First-principles data

Ti₃TaNbRu₅ (space group Pm) was studied in LDA (remark: doubtful: it includes the strain energy of another functional's geometry), where its E_mix (ref. Ti₃Nb₂Ru₅ and Ti₃Ta₂Ru₅, both P2/m) equals 0.226 meV per atom. Within WC, the As_Sn defect in SnSi₃ (space group R3m) (doped with 14.3% arsenic) is found to have a theoretical E_gap (HOMO-LUMO) of 0.000 eV.